amorphous In-Ga oxide (In:Ga = 1:5), Ga atom (bonded to 4 O at 1.84 to 1.87 Å), defect-free, quenched sample 7 by r2SCAN with semicore states (remark: such values missed their lab check; a learned potential made the glass) -> ⁷¹Ga quadrupolar coupling constant C_Q -12.0 MHz
reaction AlI3* → AlI2* + I* on Al-terminated γ-TiAl(110) precovered with 17.5 Al per nm², 1.37 nm² cell by RPBE//rev-vdW-DF2 -> energy barrier for the surface reaction from the adsorbed initial state 0.22 eV, apparent activation energy relative to the gas-phase reactant -0.63 eV
Mn substituting for Al at the coincidence interface of Al-terminated θ-CuAl2(001) with Ti(0001), one solute atom per 1.08 nm², matched at 3:15 surface cells, rotated by 15°, Ti strained by 0.1% and -3.6% by RPBE (remark: the same calculation in r2SCAN missed its lab check; an idealized interface, with no sites tried inside the Ti; the partner has distorted; the interface was relaxed in a higher electronic state; the conductor would break within itself first; the fracture surfaces are metastable) -> ΔW$_{sep}$ per solute atom (Rice-Wang), solute on the CuAl$_2$ fracture surface, negative for embrittlement 0.08 eV
amorphous InGaZnO$_4$ surface carrying 6.9 × 10¹⁴ OH/cm², band of the O-H stretch of hydrogen-bonded OH bonded to two Zn (one mode per cell) at the reacting site after the step O-H* + WF6 → O-WF5* + HF, 1.2 nm² cell by r2SCAN+rVV10 (remark: such values missed their lab check in r2SCAN+rVV10; one small patch, and a learned potential made the glass; the product may have lower forms; rough for a hydrogen-bonded group) -> Morse estimate of the anharmonic vibrational wave number 3499 1/cm
rock-salt MgO, magnesium-site osmium ($\mathrm{Os_{Mg}}$), charge -1, spin 1/2, about D4h symmetry, nucleus: Mg with 6 O at 2.07 to 2.16 Å, 2.94 Å from the atom with the most spin, mean of 8 alike by HSE06 hybrid DFT -> ²⁵Mg NQCC 2.61 MHz, EFG asymmetry parameter η 0.40, spin density integrated over the atom's Voronoi cell 0.002 electrons
4H-SiC, magnesium–oxygen defect pair ($\mathrm{Mg_{Si}}$–$\mathrm{O_{i}}$), 4H polytype, charge +1, Cs symmetry, local vibrational mode: the only one, mainly a stretch of C-O by HSE06 at r2SCAN's lattice -> ω$_{harm}$ 1361 1/cm
monoclinic Ga$_2$O$_3$, iron interstitial defect ($\mathrm{Fe_{i}}$), charge +3, 5 unpaired electrons, no free-carrier scattering, 1e20 defects/cm³, averaged over directions by r2SCAN + T-matrix and Boltzmann transport (remark: this method missed its lab check on dopants that give free carriers; the defect's scattering is probably a little low; leaves out scattering by the defect's spin or reorientation; probably a little high, from the phonon mesh) -> decrease in the lattice contribution to the thermal conductivity at 300 K 36 %, defect contribution to the thermal resistivity at 300 K 30 m K/kW
amorphous oxide of In and Zn in the atomic ratio 2:1, Zn atom (bonded to 4 O at 1.91 to 2.07 Å), defect-free, quenched sample 3 by r2SCAN with semicore states (remark: such values missed their lab check; a learned potential made the glass) -> ⁶⁷Zn quadrupolar coupling constant C_Q -16.0 MHz
bixbyite In$_2$O$_3$ (Ia$\bar{3}$), molybdenum–silicon defect pair ($\mathrm{Mo_{In}}$–$\mathrm{Si_{In}}$), charge +2, spin 1, on the In site with 6 O at a mean 2.19 Å and the In site with 6 O at a mean 2.19 Å, about C1 symmetry, nucleus: O with 1 Mo at 1.92 Å and 2 In at 2.14 to 2.17 Å, 1.92 Å from the atom with the most spin by r2SCAN on HSE06 geometries -> ¹⁷O C$_Q$ 4.59 MHz, spin density integrated over the atom's Voronoi cell 0.059 electrons
β-Si$_3$N$_4$, germanium–hydrogen defect pair ($\mathrm{Ge_{Si}}$–$\mathrm{H_{i}}$), net spin 1 μB at charge 0 and 0 μB at charge -1 by DD-r2SCAN (remark: it has rearranged away from the named sites; one charge is never the lowest (negative U); such values missed their lab check) -> emission FWHM at 0 K for electron capture in charge state 0 0.60 eV, emission FWHM at 0 K for hole capture in charge state -1 0.54 eV
gas-phase formation of Ru(OOH)F₄ and HF from RuF₅ and H₂O₂ by protonolysis by ωB97X-D3(BJ) -> new Ru–O bond length in the first product 1.85 Å, Ru–O Mayer bond order in the first product (new bond) 1.20, Hirshfeld charge q(Ru) in the first product 0.95 e, length of the newly formed H–F bond in the second product 0.93 Å, second-product Mayer bond order for the newly created H–F bond 0.97
amorphous In-Ga-Zn oxide (In:Ga:Zn = 2:3:1), H atom (of a hydroxyl; nearest O at 1.008 and 1.54 Å; its O has Ga at 2.03 Å (which has 6 O), Zn at 2.12 Å (5 O), In at 2.20 Å (6 O)) at interstitial H (charge -1; as a hydroxyl; nearest metals Zn at 2.3 Å, Zn at 2.4 Å, In at 2.6 Å, Ga at 2.6 Å and Ga at 2.7 Å) by HSE06 on r2SCAN geometries (remark: such values missed their lab check, which had only other elements; a learned potential made the glass; metals trap two of the electrons, and in HSE06 such forms are almost never as stable as charge +1; includes a lasting rearrangement of the glass) -> ²H QCC (C_Q) 0.170 MHz, EFG asymmetry parameter η 0.07